DFT results

1. pristine CoSi$_2$(111) terminated by a complete Si–Co–Si triple layer, Co atom (in C4CoO4; bonded to 4 C, and to Si of the surface; Co-C 1.75 to 2.02 Å, Co-surface Si 2.28 Å) of reacted Co2(CO)8 (split into 2 × C4CoO4 (on Co and Si)), surface coverage 0.91 nm⁻²: r²SCAN ΔSCF on r²SCAN+rVV10 geometries (remark: its lab check passed, but had no case like this; its calibration, in a metal, may not carry over; other products may be lower; less sure for a transition metal in a compound) Co 2p3/2 BE (vs. E$_F$, one-point calibration to experiment) 779.67 eV
2. hydroxylated alpha-phase Al$_2$O$_3$ (0001) with 15.3 × 10¹⁴ bridging OH groups per cm², I atom (no bond to the surface; accepting 3 H bonds from O) of reacted HI (split into I (with no bond to the surface) and H (on O)), surface coverage 0.73 nm⁻²: r²SCAN+rVV10 (remark: other products may be lower) shortest d(H···A) of the accepted O–H···A hydrogen bonds 2.19 Å, vertical offset Δz from the highest non-H atom of the pre-adsorption surface 3.0 Å
3. amorphous In-Ga-O with In:Ga = 3:1, In atom (neighbours O at 2.03, 2.03, 2.10 and 2.13 Å; nearest metal Ga at 3.12 Å; 5.31 Å from the defect) at an O vacancy (charge +1; the missing O was bonded to 2 In and 1 Ga; nearest metals Ga at 2.0 Å, In at 2.3 Å, In at 2.4 Å, Ga at 2.9 Å and In at 3.5 Å): LAK on r²SCAN geometries (remark: not checked against measurements; a learned potential made the glass; it may ionize in a larger cell; the isotropic part lacks core polarization; this form is never the stable one in HSE06) ¹¹⁵In hyperfine tensor average (A$_{xx}$ + A$_{yy}$ + A$_{zz}$)/3 174 MHz, ¹¹⁵In A-tensor principal value (smallest by absolute value) 172 MHz, intermediate-magnitude principal value of the ¹¹⁵In hyperfine tensor 172 MHz, ¹¹⁵In hyperfine interaction along the principal axis of strongest coupling 178 MHz
4. bare a-InGaZnO$_4$ surface, surface In atom (bonded to 4 O; 1.1 Å below the surface's top heavy atom): PBEsol ΔSCF on r²SCAN+rVV10 geometries (remark: its lab check passed, but had no case like this; one small patch, and a learned potential made the glass) In 3d5/2 relative binding energy (substrate line set to zero) -0.06 eV
5. SiMe2(NMe2)2 adsorbed on α-cristobalite SiO2(101) with 2.4 OSiMe3 and 2.4 OH per nm², molecular adsorption, coverage 0.61 nm⁻²: rev-vdW-DF2//r²SCAN+rVV10 (remark: not checked against measurements; one of several forms of this termination) energy of adsorption, negative when adsorption is favorable -0.52 eV
6. free-standing (101) slab of tetragonal (P42/nmc) Hf$_{0.5}$Zr$_{0.5}$O$_2$ with 5 cation layers, 3.6 x 3.6 x 5.2 Å reference cell for hkl, interleaved Hf and Zr planes, top and bottom surfaces each with 5 H$_2$O adsorbed per 45 Å² cell: r²SCAN+rVV10 (remark: not checked against measurements) surface stress along the 7.16 Å cell edge (tensile positive) -1.65 N/m, surface stress τ transverse to the 7.16 Å unit-cell edge (τ > 0 tensile) 0.78 N/m, shear surface stress along the 7.16 Å cell edge (absolute value) 0.17 N/m
7. star-C4 adsorbed on Ru/Si-terminated CsCl-type RuSi(110), star-C4: three bare carbon atoms around a fourth: r²SCAN+rVV10//rev-vdW-DF2 (remark: the same calculation in rev-vdW-DF2 missed its lab check) formation energy ΔE$_f$ with respect to gaseous CH$_4$ and H$_2$ 9.45 eV
8. dissociation of PO$_2$I⁻ into POI⁻ and O in the gas phase: ωB97M-V//ωB97X-D3(BJ) (remark: not checked against measurements) D(0 K) 5.61 eV
9. SiH$_2$(SiH$_3$)-SiH$_3$ + OH⁻ + N(CH$_3$)$_4$⁺ (aqueous Si–Si cleavage, Si cluster model), microsolvated by 3 additional H2O, c(preassociated etchant) = 1 mol/L, associative path: PBE0-D3(BJ)/SMD//B3LYP-D4 (remark: this method missed its lab check; the change with temperature is unreliable) log10 of the reaction rate per bond in 1/s from the Eyring equation at 80 °C with the preassociated etchant complex at 1 M 2.7
10. beta-LiAl (Fd-3m): RPBE + Boltzmann transport (remark: the same calculation in r2SCAN missed its lab check) phonon-limited electron mean free path at 295 K, calculated as ρλ divided by the phonon-limited resistivity 9.06 nm, electronic mean free path at 295 K, weighted by contribution to the current 11.5 nm
11. amorphous indium gallium zinc oxide with an atomic ratio of In:Ga:Zn = 5:1:6, In atom (bonded to 4 O and 1 H; to 4 O without the defect; 2.03 Å from the defect) at an O vacancy holding one H (charge -1; as H on metal; the missing O was bonded to 2 In and 2 Zn; nearest metals Zn at 1.9 Å, In at 2.1 Å, In at 2.1 Å, Zn at 2.5 Å and In at 3.2 Å): HSE06 on r²SCAN geometries (remark: such values missed their lab check, which had only other elements; a learned potential made the glass; it may ionize in a larger cell; metals trap two of the electrons, and in HSE06 such forms are almost never as stable as charge +1) quadrupole coupling constant C_Q of ¹¹⁵In 233 MHz
12. single Cl atom inserted into amorphous Ta$_2$N, in one cell, at the most stable site, with nearby atoms Ta 2.40, Ta 2.63, Ta 2.81, Ta 2.83, Ta 2.87, Ta 2.89 Å away, without zero-point energy: r²SCAN (remark: not checked against measurements; a most stable site has a host atom moved to another place, and a lower one may have been missed; a learned potential made the glass) solution energy E$_s$ per dissolved atom at the energetically preferred site, from Cl$_2$ gas -0.77 eV
13. hydroxylated monoclinic ZrO2(-111), with 4.5 bridging OH per nm², carrying the product of Mo(CO)6 → Mo(CO)5* + CO, H2 adsorbed, 1.33 nm² cell: transition-state theory on HSE06-D3(BJ)//r²SCAN+rVV10 (remark: not checked against measurements) log10 of the first-order rate constant for molecular desorption in s⁻¹ at 150 °C 12.7, log10 of the first-order rate constant for molecular desorption in s⁻¹ at 250 °C 13.0
14. gas-phase dissociative electron attachment e⁻ + nPrSH → C2H5 + CH2SH⁻, parent molecule: 1-propanethiol: B2GP-PLYP-D3(BJ)//ωB97X-D3(BJ) (remark: not checked against measurements) thermochemical onset at 0 K 2.93 eV
15. HCHO adsorbed on tetragonal MoSi$_2$(110) with mixed Mo/Si termination: optB88-vdW//rev-vdW-DF2 (remark: the same calculation in rev-vdW-DF2 missed its lab check on binding energies) free energy of adsorption with harmonic vibrational contributions at 200 °C and 10 Pa -0.56 eV, free energy of adsorption with harmonic vibrational contributions at 300 °C and 10 Pa -0.29 eV, free energy of adsorption with harmonic vibrational contributions at 400 °C and 10 Pa -0.02 eV
16. amorphous In-Ga-Zn oxide (In:Ga:Zn = 1:2:1), Zn atom (bonded to 4 O; to 5 O without the defect; 2.11 Å from the defect) at an O vacancy (charge 0; the missing O was bonded to 2 Ga and 1 Zn; nearest metals Ga at 1.5 Å, Ga at 1.6 Å, Zn at 2.1 Å, Zn at 3.4 Å and Ga at 3.5 Å): HSE06 on r²SCAN geometries (remark: such values missed their lab check; a learned potential made the glass) ⁶⁷Zn quadrupole coupling C_Q (eQV_zz/h) -26.5 MHz
17. a free-standing (100) film of 6 cation layers cut from antipolar orthorhombic (Pbca) HfO2, indexed on a 10.0 × 5.2 × 5.0 Å cell, with 2 NH3 taken up on each face per 26 Å² cell: r²SCAN on r²SCAN+rVV10 geometries (remark: not checked against measurements; sensitive to the arrangement of H) magnitude of the vacuum-level offset between the two faces 0.00 eV
18. BH$_2$F_ads on molybdenum (111): rev-vdW-DF2 (remark: this method missed its lab check) E$_{ad}$ (negative = bound) -1.95 eV, formation energy relative to BH$_3$(g), HF(g) and H$_2$(g) -3.38 eV
19. Ru(0001)/β-Si$_3$N$_4$(0001) CSL heterointerface containing Ni, area per solute 1.58 nm², supercell with 25:3 surface cells, rotation angle 30°, in-plane strains in Si$_3$N$_4$ of 2.6% and 2.6%: RPBE (remark: the same calculation in r2SCAN missed its lab check; an idealized interface, with no sites tried inside the Si3N4) solute-induced change in the work of separation per solute atom in the Rice-Wang model, solute on the Ru side after fracture (negative = embrittling) 0.29 eV
20. m-Hf$_{0.5}$Zr$_{0.5}$O$_2$ (space group P21/c) with substitutional La at 6.25% and Si at 3.12% of cation sites plus charge-compensating vacancies at 1.56% of O sites, fully relaxed Zr$_{15}$Hf$_{14}$La$_2$SiO$_{63}$ supercell, one special quasi-random structure: HSE06 (remark: not checked against measurements) computed band-gap energy (counting any defect levels) 5.61 eV
21. SiF$_3$_ad → SiF$_2$_ad + F_ad on δ-Ni$_2$Si (100) (Ni-terminated, axes b < a < c): harmonic transition-state theory on r²SCAN+rVV10//rev-vdW-DF2 (remark: the same calculation in rev-vdW-DF2 missed its lab check on barriers) base-10 logarithm of the forward reaction rate constant in s⁻¹ at 200 °C 1.9, base-10 logarithm of the forward reaction rate constant in s⁻¹ at 300 °C 3.8, base-10 logarithm of the forward reaction rate constant in s⁻¹ at 400 °C 5.2, log₁₀(k_−1/s⁻¹), reverse step, per site with θ = 1 for each reacting adsorbate, T = 300 °C 9.1
22. NiSi (Pnma), free-standing 1.28 nm diameter [010] nanowire, 36 atoms per repeat, as Ni18Si18: RPBE on rescaled r²SCAN geometries N(E$_F$) 0.479 states/(eV atom)
23. Ru (Fm$\bar{3}$m), interstitial O atom at an intrinsic stacking fault (ISF) on (111), referenced to its energetically preferred bulk position: RPBE on rescaled r²SCAN geometries (VASP) (remark: not checked against measurements) E$_{site}$ at d = 2.7 Å from the fault center (next to 4 Ru) 0.350 eV, E$_{site}$ at d = 4.8 Å from the fault center (next to 4 Ru) 0.107 eV
24. Si(111) with a full top-site Cl termination (one Cl per top Si atom) after adsorbing 3.5 Cl per nm², reaction HCl(g) → Cl(surface) + 1/2 H2(g), cell area 1.15 nm²: rev-vdW-DF2//r²SCAN+rVV10 (remark: r2SCAN+rVV10 missed its lab check on metals; a rebuilt layer, which a real surface needn't reach) average reaction energy from zero to this coverage 0.08 eV